Simulation summary

H2O* dissociation to OH* + H* on F/Rh(111) with 11.9 F atoms/nm², in-plane cell area 1.01 nm² / RPBE//rev-vdW-DF2 / forward activation barrier from the adsorbed reactant: 2.57 eV / reverse activation barrier from the separately adsorbed products: 0.45 eV / transition-state energy referenced to the vapour-phase reactant: 1.81 eV / change in transition-state energy from the clean surface, with both energies relative to the gas: 0.88 eV